Calculated properties

crystal, space group, system, functional, remark, lowest stable net charge [e]
cristobalite-like GeSe2, "I-42d, tetragonal", point defect Mo_Ge, r2SCAN+rVV10 with HSE06 band edges, -, -2
YAG (Y3Al5O12), Ia-3d, interstitial Mo, DD-RSH-CAM, a lower state may be missing; a further charge may be stable; this method missed its lab check, 0.00
tetragonal PbTiO3, -, "point defect P_O, substitutional site 1b, coordination number 1 with Ti ligands, mean bond length at the site 1.76 Å", HSE06, not checked against measurements, -1
Si2CN4, "Aea2, orthorhombic", "point defect H_N, substitutional site 8b, coordination number 1 with C ligands, mean bond length at the site 1.21 Å", DD-RSH-CAM, a further charge may be stable; the carriers may be the host's own; a charge may not be stable, -2
rhombohedral GeTe, -, point defect Al_Ge, DD-RSH-CAM, this method missed its lab check, -1
rutile TiO2, "P42/mnm, tetragonal", point defect F_i, DD-RSH-CAM, a lower state may be missing; this method missed its lab check, -1
Si, -, point defect Re_Si, HSE06, -, -1
ZnInGaO4, "R3m, rhombohedral", point defect Fe_i, r2SCAN with HSE06 band edges, a lower state may be missing; a further charge may be stable, 0.00
BN, "F-43m, cubic", point defect Si_i, DD-RSH-CAM, a lower state may be missing; the guest may have taken a host atom's site; this method missed its lab check, 0.00
cubic CaF2, -, point defect C_i, HSE06, a lower state may be missing; this method missed its lab check, -3
low quartz (SiO2), -, point defect Gd_Si, HSE06, not checked against measurements, -1
Si2ON2, "Cmc21, orthorhombic", point defect As_Si, DD-RSH-CAM, the carriers may be the host's own; a charge may not be stable; this method missed its lab check, -4
B-Ta2O5, -, point defect Pt_Ta, r2SCAN with HSE06 band edges, a further charge may be stable, -3
Al7BN8, "Cm, monoclinic", "point defect Hf_Al, atomically ordered alloy, substitution at the 4b Wyckoff site, 4 neighbouring N atoms, average site–N distance 1.90 Å", HSE06, a charge may not be stable; the carriers may be the host's own; this method missed its lab check, -3
AlSb, -, point defect B_i, DD-RSH-CAM, a lower state may be missing; a further charge may be stable; this method missed its lab check, -1
ferroelectric orthorhombic ZrO2, -, point defect Pd_Zr, HSE06, -, -4
InSb, -, point defect Zn_i, DD-RSH-CAM, a lower state may be missing; a further charge may be stable; this method missed its lab check, 0.00
Aurivillius-phase SrBi2Ta2O9, Cmc21, Ga on Bi's site, HSE06, a further charge may be stable; a charge may not be stable; a lower state may be missing, -2
zinc-blende BP, -, point defect Cl_i, DD-RSH-CAM, a lower state may be missing; a charge may not be stable; this method missed its lab check, -1
ScAl7N8, "Cm, monoclinic", "point defect Ni_Al, ordered alloy, Wyckoff position 2a, coordinated by 4 N at an average distance of 1.91 Å", HSE06, this method missed its lab check, -2
hexagonal La2O3, "P-3m1, trigonal", vanadium at the La position, DD-RSH-CAM, a charge may not be stable; this method missed its lab check, -4
ceria (CeO2), -, point defect F_i, r2SCAN with HSE06 band edges, a lower state may be missing; a further charge may be stable, -1
wurtzite BeO, -, point defect Mo_i, HSE06, a lower state may be missing; a further charge may be stable; this method missed its lab check, -4
β-Si3N4, P63/m, Li on Si's site, HSE06, -, -3